DFT results

DFT-PBEsol gives Co<sub>5</sub>Ge in Cmmm, no. 65 an electron-phonon coupling strength in the minority spin channel of 0.67 and a minority-spin transport electron-phonon coupling constant of 0.69.